First-principles data

Mg2LaNiCu8 (P63/mmc, No. 194) by PBE -> lattice constant a 5.071 Å, lattice constant c 16.22 Å